Compound & Space group & Method & Result \\
\hline
LaY3Co2In2 & Cm & r2SCAN & mass per unit volume 6.350 g/cm³; mean NN distance 2.641 Å; cell parameter a 14.97 Å; b lattice parameter 3.728 Å; c-axis lattice parameter 7.062 Å; β (conventional cell) 92.36 degrees \\
Co2Fe7Ge2Mn5 & Pm & r2SCAN & mass per unit volume 7.989 g/cm³; mean NN distance 2.461 Å; cell parameter a 7.063 Å; b lattice parameter 4.083 Å; c-axis lattice parameter 7.092 Å; β (conventional cell) 109.3 degrees \\
MoNb6Ta & Cmcm & r2SCAN & mass per unit volume 9.814 g/cm³; mean NN distance 2.832 Å; cell parameter a 6.578 Å; b lattice parameter 13.10 Å; c-axis lattice parameter 6.551 Å; average bond length from Mo to its 8 closest atoms 2.826 Å \\
AlMoNb3W & Cm & r2SCAN & mass per unit volume 9.579 g/cm³; mean NN distance 2.740 Å; cell parameter a 9.931 Å; b lattice parameter 3.264 Å; c-axis lattice parameter 6.583 Å; β (conventional cell) 108.0 degrees \\
ordered Zn0.8Cd0.2S0.8Se0.2 & I-4 & HSE06 & mass per unit volume 4.468 g/cm³; mean NN distance 2.381 Å; cell parameter a 8.798 Å; c-axis lattice parameter 5.581 Å; average bond length from Cd to its 4 closest atoms 2.540 Å; average bond length from Zn to its 4 closest atoms 2.383 Å \\
BGaP2 & Cmmm & r2SCAN & mass per unit volume 3.574 g/cm³; mean NN distance 2.080 Å; cell parameter a 8.438 Å; b lattice parameter 9.034 Å; c-axis lattice parameter 3.474 Å; average bond length from Ga to its 4 closest atoms 2.332 Å \\
ordered Ba1.5Ca0.5ZnNSb & Pm & HSE06 & mass per unit volume 5.203 g/cm³; mean NN distance 2.358 Å; cell parameter a 7.295 Å; b lattice parameter 4.291 Å; c-axis lattice parameter 9.200 Å; β (conventional cell) 108.8 degrees \\
O5VW & P4/n & PBEsol & mass per unit volume 5.463 g/cm³; mean NN distance 1.736 Å; cell parameter a 6.618 Å; c-axis lattice parameter 4.368 Å; average bond length from W to its 4 closest atoms 1.787 Å \\
ordered Al0.1In0.3Ga0.6P & P1 & HSE06 & mass per unit volume 4.173 g/cm³; mean NN distance 2.389 Å; cell parameter a 6.841 Å; b lattice parameter 6.844 Å; c-axis lattice parameter 10.48 Å; average bond length from In to its 4 closest atoms 2.525 Å \\
BrCl5Rb2Ti & I4mm & HSE06 & mass per unit volume 2.936 g/cm³; mean NN distance 2.642 Å; cell parameter a 7.239 Å; c-axis lattice parameter 10.28 Å; average nearest-neighbor distance for bromine atoms 2.532 Å; average nearest-neighbor distance for chlorine atoms 2.335 Å \\
ordered Al0.25Ga0.75BiS2 & P-1 & PBEsol & mass per unit volume 6.251 g/cm³; mean NN distance 2.498 Å; cell parameter a 7.022 Å; b lattice parameter 7.068 Å; c-axis lattice parameter 8.423 Å; average bond length from Al to its 6 closest atoms 2.410 Å \\
AuCu2La4Ru & Pmm2 & r2SCAN & mass per unit volume 7.973 g/cm³; mean NN distance 2.804 Å; cell parameter a 4.062 Å; b lattice parameter 4.688 Å; c-axis lattice parameter 10.72 Å; average bond length from Cu to its 2 closest atoms 2.700 Å \\
Ag2LiMgSc8Zn4 & P2/m & r2SCAN & mass per unit volume 4.583 g/cm³; mean NN distance 2.888 Å; cell parameter a 8.326 Å; b lattice parameter 4.800 Å; c-axis lattice parameter 8.349 Å; β (conventional cell) 109.5 degrees \\
ordered Y2GaSn1.5Ge0.5 & Cm & r2SCAN & mass per unit volume 6.246 g/cm³; mean NN distance 2.906 Å; cell parameter a 7.868 Å; b lattice parameter 8.867 Å; c-axis lattice parameter 7.879 Å; β (conventional cell) 116.7 degrees \\
ordered Cs0.5K0.5CdSb0.5As0.5 & P1 & HSE06 & mass per unit volume 4.953 g/cm³; mean NN distance 3.092 Å; cell parameter a 9.507 Å; b lattice parameter 9.508 Å; c-axis lattice parameter 10.00 Å; average bond length from K to its 8 closest atoms 3.570 Å \\
Cd2Hg4S5Te & P3 & HSE06 & mass per unit volume 6.662 g/cm³; mean NN distance 2.586 Å; cell parameter a 7.378 Å; c-axis lattice parameter 6.953 Å; average bond length from Hg to its 4 closest atoms 2.613 Å \\